With PBEsol+DMFT, we obtain for the Mn-Ir-Rh-Sn compound MnIrRhSn (#47) (remark: not the ground state) a calculated electronic band gap of 0.00 eV.